Computed values

crystal, space group, case, method, remark, result, measured
Y3LaSe8, No. 8, -, HSE06, -, ΔEf -1.81 eV/atom, -
SrGeTeO6, No. 149, on the lattice of SrSnTeO6, r²SCAN, -, calculated electronic band gap 2.90 eV, -
Pb2SiGe3, Cm, on the lattice of Sn2SiGe3, HSE12s, -, DOS within ~0.2 eV of EF 0.022 states/eV per atom, -
Ca4Ba3O7, No. 71, -, SevenNet-0 (machine-learned potential), without LO-TO splitting, highest-frequency Γ mode without LO–TO splitting 450 cm-1, -
Cu2CrS4, P-42m, -, LDA, doubtful: the gap is so narrow that the bands may be inverted, effective mass of electrons 1.68 m₀, -
InNb4C2P, No. 187, -, SCAN, -, DOS within ~0.2 eV of EF 0.418 states/eV per atom, -
Na2RbP, No. 225, -, TASK, -, hole effective mass (harmonic mean over directions) 0.596 m₀, -
HP-Bi2O3, -, +0.8% biaxial strain in the (10-10) plane, r²SCAN, -, c-axis length 6.136 Å; ρ 9.520 g cm⁻³; mean NN distance 2.120 Å; distance from bismuth to the closest atom in its first coordination shell 2.113 Å; longest Bi bond length in the first coordination shell 2.433 Å; perpendicular strain ε⊥ along the (10-10) normal -0.307 %, "unstrained Bi2O3 (α (bismite), P21/c): density 9.371 g/cm³ (298 K, X-ray density)"
VInCaF6, No. 149, -, HSEsol, -, calculated electronic band gap 3.21 eV, -
Pd2La2SiAs, No. 187, -, vdW-DF-cx, doubtful: it includes the strain energy of another functional's geometry, ΔEf -1.07 eV/atom, -
HfBi2MgO6, No. 146, -, r²SCAN, -, ΔEf -2.34 eV/atom, -
AgNa4I5, No. 71, -, GW (G0W0@r2SCAN), -, calculated electronic band gap 4.16 eV, -
Al3As2Bi, No. 44, on the lattice of Al3As2Sb, PBEsol+D3, -, calculated minimum direct band gap 0.541 eV, -
CaBaAs2, No. 187, -, optB88-vdW, -, calculated electronic band gap 0.00 eV, -
SnGe, No. 44, +2.25% shear strain between [010] and [100], PET-MAD-S 1.6+D3(BJ) (machine-learned potential), -, strain energy 0.899 meV per atom; σ_shear 0.493 GPa, -
Rb2CaThO4, P2/m, +1.2% biaxial strain in the (010) plane, GGA-PBEsol, without LO-TO splitting, highest-frequency Γ mode without LO–TO splitting 513 cm-1, -